Computed values

crystal  symmetry  measured  theory  remark  formation energy [eV/atom]
B1 P1 Si2  I-42d  -  PET-OMAD-S (machine-learned potential)  -  -0.19
C40 vanadium disilicide  P6222  formation enthalpy -0.434 eV/atom (298 K)  r2SCAN+rVV10  -  -0.49
Hg1 Mn3 Te4  R3m  -  AM05  not the ground state; doubtful: it includes the strain energy of another functional's geometry  0.06
H2 Hf1 Te1  R-3m  -  r2SCAN+rVV10  -  -0.62
S3 Se3 Sn2 Zr1  P3m1  -  HSE06+D3(BJ)  -  -0.91
Ba2CaSnS4  P2/m  -  r²SCAN  -  -1.89
Al4 In1 P3 Sb2  Cm  -  MS-B86bl  -  -0.36
Nb2MoPt  Fm-3m  -  TM  -  -0.21